Computed values

Pt8AlSnGe6 (Pm), (011) surface; RPBE; E$_{ads}$(O) from RPBE: 0.43 eV; DFT-RPBE CO adsorption energy: -0.66 eV; E$_{ads}$(O) − E$_{ads}$(CO) (RPBE): 1.09 eV
NbAg$_2$ (Cmme), (001) surface plane, slab: large; RPBE; E$_{ads}$(O) from RPBE: 1.88 eV
Na$_2$BiCu$_4$O$_8$ (P2/c), (120) surface plane, slab: large; RPBE (remark: relaxed again to an a axis 11% longer than its try's); E$_{ads}$(O) from RPBE: 2.76 eV; DFT-RPBE OOH adsorption energy: 4.05 eV; E$_{ads}$(O) − E$_{ads}$(OOH) (RPBE): -1.29 eV
Sc$_3$ON$_2$ (Immm), (001) surface plane; RPBE; E$_{ads}$(O) from RPBE: -0.53 eV
BaPdPtIn$_2$ (P4/nmm); RPBE (remark: −0.57 eV on another face); E$_{ads}$(O) from RPBE: -0.02 eV
ZrTaN (P4/nmm), (001) surface plane; RPBE; E$_{ads}$(O) from RPBE: -0.06 eV
L12 YAl3 (Pm-3m); RPBE (remark: −1.78 eV on another face); E$_{ads}$(O) from RPBE: -1.57 eV
NaSc₆N₂ (P3̄m1, no. 164), (0001) surface plane; RPBE; E$_{ads}$(O) from RPBE: -3.32 eV